Calculated properties

When Sn3(P2O7)2 [P-1] is calculated with r2SCAN+rVV10, the energy above hull is 47 meV/atom, the cohesive energy is 5.21 eV/atom, the density is 3.68 g/cm³ and the formation energy with spin-orbit coupling is -2.132 eV/atom. We ran r2SCAN+U on Mn3Cr2Ge3O12 [Ia-3d] and found that its mean electron effective mass is 0.37 m_e. We ran DFT-r2SCAN on YbMnGe [P-62m] and found that its interband ε2 (0.5 eV) is 21, its interband ε2 (0.75 eV) is 23, its interband ε2 (1 eV) is 22, its interband ε2 (1.25 eV) is 18, its interband ε2 (1.5 eV) is 17 and its interband ε2 (2 eV) is 20. When BaCa2LaIn4 [R-3m] is calculated with DFT-r2SCAN, the resistivity times mean free path along worst axis is 20.1 ×10⁻¹⁶ Ω m². We ran r2SCAN with spin–orbit coupling on BeSb2 [C2/c] and found that its valence spin splitting is 0.00 meV, its valence spin splitting coefficient α is 0.00 eV Å, its conduction spin splitting is 0.00 meV and its conduction spin splitting coefficient α is 0.00 eV Å. We ran r2SCAN+rVV10 on Bi3Te2Se [P-3m1] and found that its absorption of a small sphere in water (400 to 700 nm) is 6.5 μm²/μm³ and its absorption of a small sphere in water (700 to 1350 nm) is 1.8 μm²/μm³. We ran DFT-r2SCAN on Ba2Mg4AgIn3 [P-4m2] and found that its mean Bader charge (Ba) is 1.22 e, its mean Bader charge (Mg) is 1.27 e, its mean Bader charge (Ag) is -1.24 e and its mean Bader charge (In) is -2.10 e. When Lu3RuO7 [Amm2] is calculated with r2SCAN shifted to the HSE06 gap, the refractive index at long wavelengths is 2.33, the electronic permittivity is 5.43, the refractive index at 589 nm is 2.52, the birefringence at long wavelengths is 0.031, the birefringence at 589 nm is 0.034 and the onset of direct absorption at 1 per μm is 2.50 eV. When TiCuAu2 [Pmmm] is calculated with DFT-r2SCAN, the plasma frequency is 4.39 eV, the rms Fermi velocity is 5.26 ×10⁵ m/s, the resistivity times mean free path is 13.9 ×10⁻¹⁶ Ω m², the lowest plasma frequency is 3.44 eV, the highest plasma frequency is 5.28 eV and the resistivity times mean free path along best axis is 9.52 ×10⁻¹⁶ Ω m². We ran DFT-r2SCAN on TaNbRhAu [P4mm] and found that its volume is 16.8 Å³/atom. When Ba2Cu5Ga4 [Fmmm] is calculated with DFT-r2SCAN, the mean Bader basin volume (Ba) is 26.8 Å³, the mean Bader basin volume (Cu) is 17.7 Å³ and the mean Bader basin volume (Ga) is 19.4 Å³. We ran r2SCAN+rVV10 shifted to the HSE06 gap on Gd(SH)2Cl [P21/m] and found that its refractive index at 589 nm (nearly perpendicular to the bc plane) is 2.18, its refractive index at 589 nm (at 7° from c) is 2.19 and its refractive index at 589 nm (along b) is 2.20.